Computed values

compound & space group & case & functional & longitudinal wave speed cL in a polycrystal [km/s] & polycrystalline shear wave velocity [km/s] & elastic-constant Debye temperature TD [K] \\
\hline
Sr4SO3 & P-43m & - & MACE-MPA-0 (machine-learned potential) & 3.891 & 1.209 & 139.5 \\
Ni2Pt7 & Fmmm & - & PBEsol & 4.495 & 2.167 & 300.0 \\
Cu4 Ru1 Ta1 & F-43m, no. 216 & - & SevenNet-l3i5 (machine-learned potential) & 5.159 & 1.921 & 278.4 \\
ordered Hf0.5Zr0.5Fe2 & F-43m, no. 216 & - & PET-OMat-S (machine-learned potential) & 4.599 & 2.587 & 353.7 \\
NbCo4Mo & C2/m & - & PBEsol & 6.159 & 3.130 & 454.6 \\
Fe2NiSn3 & Cmmm & - & PBEsol & 4.960 & 2.703 & 349.7 \\
Co1 Li1 Sn1 Ti1 & F-43m, no. 216 & with the lattice vectors of LiTiRhSn & PET-OMat-S (machine-learned potential) & 4.840 & 2.750 & 364.1 \\
Cd1 Fe1 Mn1 & Pnma, no. 62 & - & PBEsol & 4.066 & 1.994 & 273.8 \\